{"compound": "rhombohedral Bi1 Cl6 Li2 Rb1", "space_group": "R-3, rhombohedral", "system": "(11-20) surface, 6.6 Å film", "method": "HISS", "remark": "doubtful: the cells may differ in a second way, such as a distortion that only some of them made, so their differences needn't come from the stated change", "theoretical smallest direct gap [eV]": 5.132}
{"compound": "hexagonal C7 Mo3 W4", "space_group": "P-6m2, hexagonal", "system": "Hf_W (site 2 of 2), 8.33% Hf", "method": "OFR2", "density of states within about 0.4 eV of the Fermi level [states/eV per atom]": 0.248}
{"compound": "monoclinic Cu6 Pd1 Pt5", "space_group": "P2/m, monoclinic", "system": "(001) surface, 6.5 Å film", "method": "r2SCAN+D3(BJ)-ATM", "density of states within about 0.2 eV of the Fermi level [states/eV per atom]": 0.836}
{"compound": "cubic Mg1 S2", "space_group": "Pa-3, cubic", "system": "(001) surface, 9.1 Å film", "method": "mTASK", "electron affinity [eV]": 2.07}
{"compound": "BiSbSe4", "space_group": "P-1", "method": "r2SCAN+D3(BJ)", "density [g/cm³]": 6.213, "mean distance to the nearest neighbour [Å]": 2.550, "lattice constant a [Å]": 5.989, "lattice constant b [Å]": 8.142, "lattice constant c [Å]": 8.425, "mean distance from Sb to its 5 nearest neighbours [Å]": 2.827}
{"compound": "Hf10Zn4AlGa", "space_group": "Cmmm", "method": "DFT (PBEsol)", "remark": "doubtful: it relaxed to a cell whose proportions differ from the given one's by over 8%", "bulk modulus [GPa]": 117}
{"compound": "La4Ni3Sb8", "space_group": "P-4m2", "system": "Bi substituting for Sb (site 3 of 4), 6.25% Bi", "method": "HSE06 hybrid DFT", "remark": "doubtful: the cells may differ in a second way, such as a distortion that only some of them made, so their differences needn't come from the stated change", "density of states within about 0.4 eV of the Fermi level [states/eV per atom]": 0.429}
{"compound": "rhombohedral Al7 La3 Mg2", "space_group": "R-3m, rhombohedral", "system": "In_Al (7-fold site), 1 in 28", "method": "DFT (PBEsol)", "density of states within about 0.4 eV of the Fermi level [states/eV per atom]": 0.450}
{"compound": "tetragonal Co2 Ga1 Ir2 Ti2 Zn1", "space_group": "P-4m2, tetragonal", "system": "Hf_Ti (site 2 of 2), 1 in 8", "method": "r2SCAN meta-GGA", "density of states within about 0.4 eV of the Fermi level [states/eV per atom]": 0.351, "spin polarisation near the Fermi level [%]": 47.10, "net spin moment of the cell [μB]": 4.639, "largest spin moment on one atom [μB]": 1.131}
{"compound": "tetragonal Al2 Pt1 Y1 Zn1", "space_group": "I4mm, tetragonal", "system": "(100) surface, 12.2 Å film", "method": "r2SCAN+SOC", "work function [eV]": 4.25}
{"compound": "chalcopyrite ZnSiAs2", "space_group": "I-42d", "system": "Ga substituting for Zn, 1 in 8", "method": "DFT (PBEsol)", "substitution energy [eV]": 0.76}
{"compound": "Hf2TiGeO8", "space_group": "P2/m", "system": "neutral F interstitial, 24-atom cell, from the pure elements", "method": "SevenNet-0 (machine-learned potential)", "formation energy [eV]": 0.74}
{"compound": "Hf3Co2Ga4", "space_group": "P3", "system": "neutral Co vacancy (next to 3 Ga and 6 Hf), 27-atom cell, from the pure elements", "method": "r2SCAN+rVV10", "remark": "doubtful: it includes the strain energy of another functional's geometry", "formation energy [eV]": 1.66}
{"compound": "rhombohedral Ge13 Si1", "space_group": "R3, rhombohedral", "system": "P_Ge (site 1 of 5), 7.69% P", "method": "r2SCAN meta-GGA", "lattice constant a [Å]": 10.57, "lattice constant c [Å]": 9.832, "mean distance from the doped site to its 4 nearest neighbours [Å]": 2.405, "change in volume per atom [%]": 0.212}
{"compound": "orthorhombic Sr1 Zn1", "space_group": "Pnma, orthorhombic", "system": "C_i^{×}, 32-atom cell", "method": "DFT-LDA", "density of states within about 0.4 eV of the Fermi level [states/eV per atom]": 0.786}
{"compound": "ceria (CeO2)", "space_group": "Fm-3m, cubic", "system": "V_Ce^{×}, 48-atom cell, O-rich", "method": "MACE-MPA-0+D3(BJ) (machine-learned potential)", "formation energy [eV]": 4.75}